Compound	Space group	System	Method	E_strain [meV atom⁻¹]	Uniaxial stress σ (positive in tension) [GPa]
tetragonal B₃N₂As	I4̄m2, tetragonal	-3% uniaxial strain along [100], other dimensions held	GFN1-xTB (tight binding)	14.91	-20.00